Simulation summary

| Formula | Space group | Case | Functional | Remark | Result |
|---|---|---|---|---|---|
| glassy InGaZnO4 | - | O atom (bonded to 1 In, 1 Ga and 1 Zn; 3.31 Å from the defect) at interstitial H (charge -1; as a hydroxyl; nearest metals Zn at 2.4 Å, In at 2.6 Å, In at 2.6 Å, Zn at 2.8 Å and In at 3.2 Å) | DFT (r2SCAN) | not checked against measurements; a learned potential made the glass; it may ionize in a larger cell; metals trap two of the electrons, and in HSE06 such forms are almost never as stable as charge +1; includes a lasting rearrangement of the glass; without the cell's charged background, about 0.2 eV higher per unit of positive charge; with the core hole its sign may differ | initial-state O 1s core-level binding energy shift relative to the O average in the defect-free film -0.33 eV; initial-state O 1s core-level shift (CLS) from the same atom's binding energy in the pristine structure 0.15 eV |
| aqueous conversion of [Sn(HPO4)(OH)2]²⁻ (trigonal pyramidal, singlet, ligand bound by 1 phosphoryl O, protonated at phosphoryl O) to [Sn(PO4)(OH)]²⁻ (trigonal pyramidal, singlet, ligand bound by 2 phosphoryl O) | - | balanced by liquid water; ligand, in any protonation state: phosphate | r2SCAN-D4/SMD//B3LYP-D4 with no outer waters | not checked against measurements | standard Gibbs free energy change at 25 °C 11.6 kJ mol⁻¹ |
| α-quartz SiO2 | P3221 | Ba on Si's site, in the growth that favours it most, with chemical potentials relative to the elements of -6.16 eV for Ba and -6.86 eV for Si | r2SCAN with HSE06 band edges | not converged with the cell's size; not checked against measurements | defect formation energy of the +1 charge state for E_F at the valence band edge 4.76 eV; defect formation energy of the 0 charge state for E_F at the valence band edge 7.34 eV |
| gaseous SF4Br | - | name: bromotetrafluorosulfur | PBE0-D3(BJ)//ωB97X-D3(BJ) | not checked against measurements | vertical electron detachment energy of the anion 4.40 eV |
| a-Si3N4 with 4.3 NH2/nm² and 4.3 NH/nm² | - | reaction Ru(chd)(CO)3 → Ru(chd)(CO)2* + CO (Ru(chd)(CO)3 = tricarbonyl(1,3-cyclohexadiene)ruthenium) at a full inhibitor layer of acetylacetone (enol) (bound by Hacac + NH2* → C5H7O2* + NH3; 3.4 per nm²), supercell area of 1.16 nm² | r2SCAN+rVV10 | not checked against measurements; from a constrained structure, not a true saddle; its edge-sharing tetrahedra may be unusually reactive; one patch of a glass that a learned potential made; the slab has a lower form | E_TS relative to the separated reactants 5.01 eV; activation energy from the adsorbed state 5.63 eV; ΔE_TS, inhibited minus uninhibited surface, each at its best site 4.18 eV |
| gaseous phosphoryl chloride (POCl3) | - | P atom (bonded to O and 3 Cl), isolated molecule | HSE06 ΔSCF on r2SCAN+rVV10 geometries | - | P 2p3/2 photoelectron peak position on a vacuum-referenced binding-energy scale calibrated with one experimental line 141.15 eV; P 2p3/2 CLS relative to P coordinated to 3 H in an isolated PH3 molecule 4.11 eV |
| single ruthenium adatom on an unsupported perfect monolayer of h-BN | - | - | rev-vdW-DF2 on r2SCAN+rVV10 geometries | the same calculation in r2SCAN+rVV10 missed its lab check | adsorption energy at the most stable site, relative to the isolated atom (positive = bound) 1.15 eV |
| amorphous In-Ga-Zn oxide (In:Ga:Zn = 2:1:3) | - | O atom (bonded to 2 In and 2 Zn; 2.44 Å from the defect) at an O vacancy holding one H (charge +1; as H on metal; the missing O was bonded to 2 In and 2 Zn; nearest metals In at 1.9 Å, Zn at 1.9 Å, In at 2.4 Å, Zn at 2.4 Å and Zn at 3.7 Å) | DFT (r2SCAN) | not checked against measurements; a learned potential made the glass; without the cell's charged background, about 0.2 eV higher per unit of positive charge; with the core hole its sign may differ | initial-state O 1s core-level binding energy shift relative to the O average in the defect-free film 0.28 eV; initial-state O 1s core-level shift (CLS) from the same atom's binding energy in the pristine structure 0.33 eV |